DFT results

According to r2SCAN+D4, ThCaIBr5 (P1, No. 1) has an energy of mixing from CaThI6 and CaThBr6 in the C2/m structure of 1.075 meV/atom.